Computed values

IPSrZr (11-20) in R3m, No. 160, 4.0 Å thick | HSE06 (remark: doubtful: this k-mesh is coarse for a metal) | ionization energy: 2.78 eV
B2CS3Zr6 in P-1, No. 2, substitutional selenium impurity at the sulfur site (site 1 of 2), 1 out of 9 | r2SCAN | lattice parameter a: 3.508 Å | lattice parameter b: 7.337 Å | unit cell dimension c: 8.140 Å | doped-site bond distance d_avg, averaged over the 6 nearest neighbours: 2.756 Å | relative change in mean atomic volume: 0.795 %
Zr2SeTe3 in Pm | r²SCAN+D3(BJ) | mean spacing of neighbouring layers: 6.656 Å
Ba2Li2PSb in P-6m2, No. 187 | PET-OMat-S (machine-learned potential) | lowest zone-centre optic mode frequency (negative when imaginary): 58.69 cm⁻¹
GeSi2Ti6 in P31m, No. 157, neutral germanium vacancy, supercell size: 54 atoms | PBEsol | mean density of states in a window of roughly ±0.4 eV centred on EF: 0.768 states/eV per atom
MoS2Se6W3 in Cm, No. 8, neutral selenium-on-sulfur antisite, supercell size: 24 atoms | r²SCAN+D3(BJ) | calculated max. energy gap near EF: 1.064 eV | calculated HOMO-LUMO gap: 1.064 eV
BaMgTe2O7 in Ama2, Bi substituting for Te (4-fold site), 1 in 12 | HSE06 | calculated max. energy gap near EF: 2.564 eV | calculated HOMO-LUMO gap: 1.344 eV | net spin magnetic moment per cell: 1 μB | largest single-site spin moment (m_max): 0.179 μB
ClSbTe in P3m1, No. 156, two-dimensional crystal, 1L | PBEsol+D3(BJ) | mh* (harmonic average over directions): 1.077 m0
CFe2Mn in P2_1/c, No. 14 | MACE-MPA-0 (machine-learned potential) | incompressibility: 144 GPa
Eu2O2S (11-20) in P-3m1, No. 164, 3.8 Å thick | PBEsol | γ_surf: 0.97 J/m²
Sc5ZrSb6 in C2/m | PBEsol | mean density of states in a window of roughly ±0.4 eV centred on EF: 0.303 states/eV per atom | G_VRH: 40.04 GPa | Hill Young's modulus EH: 102.3 GPa | Voigt-Reuss-Hill Poisson ratio ν_VRH: 0.278 | vL (polycrystal): 4.672 km/s | shear sound speed (polycrystalline): 2.593 km/s
Ta4VMn5 in P4/mmm, (101) surface, 5.9 Å film | PET-OMat-S (machine-learned potential) | γ_surf: 3.15 J/m²
Co3NiSi4Yb2 in C222, No. 21 | HSE06 | calculated electronic band gap: 0.00 eV
HfMg2Sc3 in P4/mmm, No. 123, substitutional indium impurity at the magnesium site, 1 out of 8 | PBEsol | mean density of states in a window of roughly ±0.4 eV centred on EF: 1.069 states/eV per atom
Ba2NiO4 in I4/mmm, No. 139 | HSE06 (remark: doubtful: it includes the strain energy of another functional's geometry) | E_form: -1.84 eV per atom
Ba2IrNiZn6 (11-20) in R-3m, No. 166, 6.6 Å thick | r²SCAN+rVV10 | vacuum work function: 3.37 eV
Ga4La3Y in P4/mmm, No. 123, neutral yttrium vacancy, 32-atom supercell, referenced to the pure elements | PBEsol | formation enthalpy: 2.08 eV
Pb2S7SeSn4Zn2 in P1, No. 1 | r2SCAN | electron effective mass: 0.29 m0
Zr3Nb2Ge3 in P63/mcm, neutral Nb vacancy, 32-atom cell | PBEsol | mean density of states in a window of roughly ±0.4 eV centred on EF: 0.565 states/eV per atom
HfS2Se4Sn2 in C2/m, No. 12 | HSE06+D3 | lattice parameter a: 19.51 Å | lattice parameter b: 3.728 Å | unit cell dimension c: 6.326 Å | ρ: 5.745 g/cm³ | average distance from each atom to its closest neighbor: 2.621 Å | cell angle beta (conventional cell): 90.45 degrees
MgLaPd in P-62m, neutral Mg-on-La antisite, 27-atom cell | AM05 | mean density of states in a window of roughly ±0.4 eV centred on EF: 0.726 states/eV per atom
GaNiTa (10-10) in P-62m, No. 189, 10.9 Å thick | HISS | calculated electronic band gap: 0.00 eV
LaRhBN in P4/nmm, (001) surface, 7.5 Å film | HSE06 | calculated electronic band gap: 0.00 eV
In2HfCl2Br4 in C2/m, (001) surface, 11.9 Å film | HSE06 | calculated electronic band gap: 3.75 eV
AuLaPdSn2 (0 1 0) in P2_1/m, No. 11, 9.2 Å thick | HISS+SOC | calculated electronic band gap: 0.00 eV
Al3Ir2PdZr3 (10-10) in P-62m, No. 189, 18.5 Å thick | BEEF-vdW | vacuum work function: 4.12 eV
AsBaSb (11-20) in P3m1, No. 156, 9.6 Å thick | MVS | calculated electronic band gap: 0.00 eV
WPt5 in Cmmm, (100) surface, 3.9 Å film | HISS | mean density of states in a window of roughly ±0.2 eV centred on EF: 0.497 states/eV per atom
Ga8SSe6Te in P3m1, No. 156 | HISS | calculated max. energy gap near EF: 1.564 eV | calculated HOMO-LUMO gap: 1.564 eV
AuSi2SrZn (1 0 0) in I-4m2, No. 119, 6.4 Å thick | N12 | mean density of states in a window of roughly ±0.2 eV centred on EF: 0.424 states/eV per atom
LaVOSe2 in C2/m, (010) surface, 5.8 Å film | r2SCAN | vacuum work function: 4.01 eV
Mg2Cd3STe4 in R3m | LDA (remark: doubtful: it includes the strain energy of another functional's geometry) | E_form: -0.61 eV per atom